rev-vdW-DF2 run on SiBrI2 on Si-terminated HfSi(210) (b < c < a setting) (remark: some starts fell apart, so it may be short-lived) finished: minimum bond length from adsorbed-species silicon to surface hafnium = 2.64 angstrom, minimum bond length from adsorbed-species iodine to surface hafnium = 2.94 angstrom, r(Br–Si) within the adsorbate = 2.29 angstrom, d_max(Si-I) within the adsorbate = 2.74 angstrom